{"formula": "Cu2O(100) with 5.6 bridging OH per nm² (a model of copper's native oxide)", "case": "reaction O-H* + Ru(tmm)(CO)3 → O-Ru(CO)3(tmm·H)* (Ru(tmm)(CO)3 = tricarbonyl(trimethylenemethane)ruthenium) at a full inhibitor layer of bis(dimethylamino)dimethylsilane (bound by SiMe2(NMe2)2 + H* → SiC4H12N* + C2H7N; 1.4 per nm²), less one molecule per cell,, 1.43 nm² cell", "xc": "optB88-vdW//r²SCAN+rVV10", "remark": "not checked against measurements", "transition-state level, with the zero of energy at the separated reactants [eV]": 0.04, "ETS − EIS, with the adsorbed state as initial state (IS) [eV]": 0.86, "ΔE‡ shift of the TS level by the inhibitor (inhibited − uninhibited, best site on each) [eV]": -0.12, "adsorbed-product state energy with respect to the isolated reactants [eV]": -0.51}
{"formula": "monoclinic zirconium oxide", "case": "oxygen monovacancy (V_O), threefold-coordinated O site, +2 charge state, free-carrier scattering neglected, defect concentration 1×10²⁰ cm⁻³, directionally averaged", "xc": "PBEsol (partly with r²SCAN force constants) + T-matrix and Boltzmann transport", "remark": "the same calculation in r2SCAN missed its lab check on dopants that give free carriers; the defect's scattering is probably a little low; the host's anharmonic force constants fit less well than usual; a lower structure may have been missed; this charge state may not be the stable one", "lattice thermal conductivity κL at 300 K for a boundary mean free path of 20 nm [W/m·K]": 4.50, "lattice thermal conductivity κL at 300 K for a boundary mean free path of 100 nm [W/m·K]": 6.41, "lattice thermal conductivity κL at 300 K for a boundary mean free path of 1000 nm [W/m·K]": 8.36}
{"formula": "V_O in low-density a-InGaZnO₄ (5.53 g/cm³)", "case": "N = 168 atoms, sample 5", "xc": "DD-PBE0 + transition-state theory with r²SCAN prefactors", "remark": "a learned potential made the glass; not checked against measurements; corrected for the glass's own relaxation", "log₁₀(D / cm² s⁻¹) in charge state +2 at 100 °C": -21.6, "log₁₀(D / cm² s⁻¹) in charge state +2 at 200 °C": -17.3, "log₁₀(D / cm² s⁻¹) in charge state +2 at 300 °C": -14.6, "log₁₀(D / cm² s⁻¹) in charge state +2 at 400 °C": -12.6}
{"formula": "gas-phase reaction ZnH(OEt) → Zn + EtOH", "xc": "transition-state theory on r²SCAN-D4//PBE0-D3(BJ)", "remark": "not checked against measurements", "log10 k_uni (s⁻¹) in the high-pressure limit at 200 °C": -13.8, "log10 k_uni (s⁻¹) in the high-pressure limit at 300 °C": -9.0, "log10 k_uni (s⁻¹) in the high-pressure limit at 400 °C": -5.6}
{"formula": "the reaction CH3C(CH3)N* → CH3C(CH2)N* + H* on Si-terminated CoSi2(111)", "xc": "harmonic transition-state theory on r²SCAN+rVV10//rev-vdW-DF2", "remark": "the same calculation in rev-vdW-DF2 missed its lab check on barriers", "log10 of the forward rate coefficient in s⁻¹ at 200 °C": -1.6, "log10 of the forward rate coefficient in s⁻¹ at 300 °C": 0.8, "log10 of the forward rate coefficient in s⁻¹ at 400 °C": 2.5, "300 °C reverse rate constant per site at unit coverages, log10(k/s⁻¹)": -0.2}
{"formula": "diamond-cubic germanium", "sg": "Fd3̄m", "case": "Ge interstitial, net spin moment: 0 μB for charge +2, 1 μB for charge +1", "xc": "r²SCAN", "remark": "one charge is never the lowest (negative U); one charge would lose its carrier to a band", "generalized coordinate change ΔQ, charge states +2/+1 [amu^½ Å]": 10.66, "peak atomic displacement for the +2/+1 charge-state pair [Å]": 0.92}
{"formula": "gas-phase reaction Pb(NEtMe)2 → Pb(NEtMe) + NEtMe", "xc": "a collision-limit estimate on ωB97M-V//PBE0-D3(BJ)", "remark": "not checked against measurements", "log₁₀ of the upper-bound high-pressure-limit rate coefficient in s⁻¹ at 200 °C": -0.5, "log₁₀ of the upper-bound high-pressure-limit rate coefficient in s⁻¹ at 300 °C": 3.1, "log₁₀ of the upper-bound high-pressure-limit rate coefficient in s⁻¹ at 400 °C": 5.7}
{"formula": "CH₃N(CH₃)CH₂CH₂NCH₃* → CH₃NCH₂CHN(CH₃)CH₃* + H* on Ni/Si-terminated NiSi(111)", "xc": "rev-vdW-DF2", "C-H bond length in the transition state (breaking bond) [Å]": 1.58, "magnitude of the TS imaginary frequency with the slab atoms held fixed [cm-1]": 1008, "net Bader charge of the adsorbate at the transition state [e]": -0.96, "ΔZPE‡ (forward) [eV]": -0.16}
{"formula": "H(ads) on Rh(111) predosed with H to 7.6 atoms per nm²", "case": "1.57 nm² surface supercell", "xc": "rev-vdW-DF2", "remark": "this method missed its lab check on clean surfaces; the clean surface's cell may differ in width", "change in adsorbate binding energy from the clean surface (positive = weakened, negative = strengthened) [eV]": 0.03}
{"formula": "gaseous TaCl4(dmp)⁺", "case": "doublet, cation of: tetrachloro(3-dimethylaminopropyl)tantalum", "xc": "ωB97X-D3(BJ)", "remark": "the ion is at best metastable", "C–Ta–N angle [degrees]": 75, "smallest chlorine–tantalum–chlorine angle [degrees]": 91, "∠(Cl–Ta–Cl)_max [degrees]": 156, "smallest Cl–Ta–N bond angle [degrees]": 83, "maximum bond angle θ(Cl-Ta-N) [degrees]": 162}
{"formula": "trimethyl(pyrrolidino)silane adsorbed on amorphous SiO2 with 4.1 OH per nm²", "case": "coverage 0.69 per nm², reacted: SiC7H18N (with H from the surface, unbound)", "xc": "RPBE-D3//r²SCAN+rVV10", "remark": "the same calculation in r2SCAN+rVV10 missed its lab check; one small patch, and a learned potential made the glass; the surface is metastable, as it has a lower form; other products may be lower", "reactive adsorption energy from the gas (negative if exothermic) [eV]": -1.24}
{"formula": "isolated system of one neutral beryllium atom and one neutral indium atom", "case": "lowest electronic state found, head-on collision, vs. center-of-mass energy", "xc": "scalar-relativistic ωB97M-V", "remark": "not checked against measurements", "r_min(E = 1000 eV) [Å]": 0.3658, "r_min(E = 3000 eV) [Å]": 0.228}